{"compound": "a-MoO3 surface (4.1 OH nm⁻²) representing the native oxide of molybdenum", "system": "reaction Mo(NtBu)2(NMe2)2 → Mo(NtBu)2(NMe2)* + NMe2* (Mo(NtBu)2(NMe2)2 = bis(tert-butylimido)bis(dimethylamido)molybdenum), 1.46 nm² surface unit cell, gas-phase pressure of 10 Pa", "method": "transition-state theory on optB88-vdW//r2SCAN+rVV10", "remark": "r2SCAN+rVV10 missed its lab check on sticking probabilities; an electron probably moves on adsorption; from a constrained structure, not a true saddle; its electronic state is in doubt; one patch of a glass that a learned potential made; the adsorbed molecule is an ion; the product can fall back, so it assumes a further step that takes 1 s; with estimated vibrations", "log10 of the net rate per site in s⁻¹ at 150 °C, ignoring competing reactions": -0.5, "log10 of the net rate per site in s⁻¹ at 250 °C, ignoring competing reactions": -1.3, "log10 of the net rate per site in s⁻¹ at 350 °C, ignoring competing reactions": -3.9, "log10 of the net rate per site in s⁻¹ at 450 °C, ignoring competing reactions": -6.1}